Calculated properties

We ran r2SCAN on (111) cleavage with Sn replacing Cu atoms at the fracture plane in cubic Cu in Fm-3m (tin sheet concentration 4.52/nm², equivalent to 1 in every 4 primitive planar cells, neutral supercell, to be split at an interlayer distance of 2.06 Å, Sn in the still intact crystal) (remark: estimated from the stress that remains) and found that its expansion perpendicular to the sheet is 0.24 Å.